Mn₂CuS₄ (Fd-3m, no. 227), at 1.5 GPa by r²SCAN => D(E) averaged from about 0.4 eV below to about 0.4 eV above E_F 0.375 states/eV per atom, spin polarisation of the electronic states near the Fermi level 89.62 %, max. atomic spin moment m_s 3.637 μ_B
W₃TaS₂Se₆ (Pm, no. 6), +0.75% uniaxial strain along [001] by GFN1-xTB (tight binding) => D(E) averaged from about 0.4 eV below to about 0.4 eV above E_F 0.275 states/eV per atom, E_strain 0.223 meV/atom, applied uniaxial stress (σ > 0 for tension) 0.512 GPa
Li2Fe2PAs (P4mm), spins ferromagnetic by GGA-PBEsol => D(E) averaged from about 0.4 eV below to about 0.4 eV above E_F 0.558 states/eV per atom, max. atomic spin moment m_s 0.002 μ_B, spin polarisation of the electronic states near the Fermi level -12.74 %
Ni₃Pd₂Pt₃Si₄ (Pm, no. 6), +1.5% uniaxial strain along [001] by GGA-PBE => D(E) averaged from about 0.4 eV below to about 0.4 eV above E_F 0.215 states/eV per atom, E_strain 1.469 meV/atom, applied uniaxial stress (σ > 0 for tension) 2.297 GPa
ZrWN2 (P-6), -3% biaxial strain in the (0001) plane by GGA-PBEsol => D(E) averaged from about 0.4 eV below to about 0.4 eV above E_F 0.154 states/eV per atom, E_strain 41.82 meV/atom, average in-plane stress (tensile positive) -19.85 GPa
Hf2Ti3Mo3N8 (Pm) by GGA-PBE => D(E) averaged from about 0.4 eV below to about 0.4 eV above E_F 0.373 states/eV per atom
Pt₃TiS₆Se₂ (P3m1, no. 156), +2.4% biaxial strain in the (0001) plane by GFN1-xTB (tight binding) => D(E) averaged from about 0.4 eV below to about 0.4 eV above E_F 0.599 states/eV per atom, E_strain 5.876 meV/atom, average in-plane stress (tensile positive) 2.388 GPa
Os₂Cd₂O₇ (Fd-3m, no. 227), -3% uniaxial strain along [111] by GGA-PBEsol => D(E) averaged from about 0.4 eV below to about 0.4 eV above E_F 0.557 states/eV per atom, E_strain 8.792 meV/atom, applied uniaxial stress (σ > 0 for tension) -7.518 GPa
PtW₃S₂Se₆ (P3m1, no. 156) by optB88-vdW => D(E) averaged from about 0.4 eV below to about 0.4 eV above E_F 0.234 states/eV per atom
V₃Nb₂TaN₆ (Pm, no. 6), -3% uniaxial strain along [010] by GGA-PBE => D(E) averaged from about 0.4 eV below to about 0.4 eV above E_F 0.160 states/eV per atom
VMo₃S₈ (Imm2, no. 44), +4.5% shear strain between [100] and [001] by r²SCAN+D3(BJ) => D(E) averaged from about 0.4 eV below to about 0.4 eV above E_F 0.229 states/eV per atom, E_strain 9.247 meV/atom, shear component of the stress tensor 3.726 GPa
WTa₂C₃ (C2/m, no. 12), +2.4% uniaxial strain along [010], other dimensions held by GGA-PBEsol => D(E) averaged from about 0.4 eV below to about 0.4 eV above E_F 0.373 states/eV per atom, applied uniaxial stress (σ > 0 for tension) 14.05 GPa